First-principles data

When SiC (4H, P63mc) at ambient pressure is measured, the static permittivity is 10.1.
Task: estimate the r²SCAN result for 10H-SiC (P3m1) (pressurized to 12 GPa).
Answer: ε(0) 9.7

Task: estimate the GGA-PBEsol result for Cd₅MgSe₄Te₂ (P31m) (remark: doubtful).
Answer: ε(0) 10.5